With PBE+D3(BJ), we obtain for 2H-WSe2 [P63/mmc, #194] (+3.6% equibiaxial strain in (0001), other strain components zero) an avg. NN distance rNN of 2.561 Å, a min. Se–1NN distance of 2.561 Å and a first-shell Se bond distance (max.) of 2.561 Å.